Calculated properties

At the r²SCAN level, the (0001) surface of Hf5Sn3 (space group P63/mcm) shows a work function φ of 3.42 eV. According to r2SCAN+U, ordered Sr0.0625Ca0.9375CuO2 (space group I4/mmm) has a theoretical VBM–CBM gap of 0.83 eV. According to r2SCAN+rVV10, the (10-1) surface of Ge4Te3S (space group P2/c) has an ionization energy of 4.62 eV. According to r²SCAN, a (101) slab of triclinic disilver dimolybdate has a surface energy σ of 0.36 J m-2. According to r2SCAN+U+rVV10, As10 Cl8 Mn7 O18 (space group P-1) has a shear elastic modulus of 9 GPa and a Young's modulus of 24 GPa. At the an optimally tuned hybrid (PBE-based) level, SrSiN2 (space group P21/c) shows a short-range HFX fraction αSR (tuned) of 24.5 % and a position variance ⟨r²⟩ − ⟨r⟩² of the tuning Wannier function of 1.84 Å². At the HSE level, Ge3 Se2 Te1 (space group P3m1) shows a theoretical minimum direct energy gap of 0.90 eV and a theoretical band gap in the presence of spin-orbit coupling of 0.52 eV. At the r²SCAN level, a (010) slab of Pt2 Sr3 Zn3 (space group Cmcm) shows a surface energy σ of 0.47 J m-2. At the r²SCAN level, Hg2CdSe3 (space group Cc) shows an atomic volume of 29.3 Å³/atom. At the HSE level, In2 S7 Sn3 (space group P2_1/m) shows a theoretical VBM–CBM gap of 1.02 eV. At the r²SCAN level, a (0001) slab of P2 Pd2 Zr1 (space group P-3m1) shows a work function φ of 4.70 eV. According to G0W0@r2SCAN, Be1 Se4 Zn3 (space group I-42m) has a theoretical Eg,dir − Eg (G0W0, no excitonic effects) of 0.00 eV.